{"compound": "Ba3In2O5Cl2", "space_group": "#139", "method": "PET-OMAD-S (machine-learned potential)", "remark": "without LO-TO splitting", "maximum zone-center phonon frequency (no LO-TO splitting) [cm⁻¹]": 687}
{"compound": "β-SrSi2", "space_group": "#141", "system": "+2.4% uniaxial strain along [001]", "method": "MS2", "density of states N(E) averaged over approximately E_F ± 0.2 eV [states/eV per atom]": 0.279}